According to GGA-PBEsol, PtNi3Al6 (P3m1) has a lowest optical phonon at the zone centre (negative if imaginary) of 92.76 cm⁻¹.

According to MACE-MPA-0 (machine-learned potential), Rh3Si (I4/mcm) has a lowest optical phonon at the zone centre (negative if imaginary) of 39.36 cm⁻¹.

According to rVV10, monoclinic Ge1 S1 Se9 Sn4 (No. 8) has a lowest optical phonon at the zone centre (negative if imaginary) of 32.34 cm⁻¹.

According to PET-OMat-S+D3(BJ) (machine-learned potential), monoclinic Hf2 S10 Sn1 Zr2 (No. 12) has a lowest optical phonon at the zone centre (negative if imaginary) of 36.64 cm⁻¹.

At the EAM (force field) level, Ta5Fe (P4/mmm) shows a lowest optical phonon at the zone centre (negative if imaginary) of 66.30 cm⁻¹.

At the MACE-MPA-0 (machine-learned potential) level, tetragonal Al4 Au1 Pd1 (No. 123) shows a lowest optical phonon at the zone centre (negative if imaginary) of 98.30 cm⁻¹.

According to GGA-PBEsol, hexagonal Ca1 Pt1 Sn1 (No. 189) has a lowest optical phonon at the zone centre (negative if imaginary) of 70.50 cm⁻¹.

At the MACE-MPA-0 (machine-learned potential) level, hexagonal As1 Ca2 Cu2 Sb1 (No. 187) shows a lowest optical phonon at the zone centre (negative if imaginary) of 55.21 cm⁻¹.

According to GGA-PBEsol, monoclinic Al3 Zn1 (No. 12) has a lowest optical phonon at the zone centre (negative if imaginary) of 84.97 cm⁻¹.

At the LDA level, Bi2Sb2Se3Te3 (P2/m) shows a lowest optical phonon at the zone centre (negative if imaginary) of 39.43 cm⁻¹.

At the SevenNet-l3i5 (machine-learned potential) level, cubic In1 Pt1 Zn1 Zr1 (No. 216) shows a lowest optical phonon at the zone centre (negative if imaginary) of 66.71 cm⁻¹.

According to GGA-PBEsol, MgPd3P (P21/m) has a lowest optical phonon at the zone centre (negative if imaginary) of 64.97 cm⁻¹.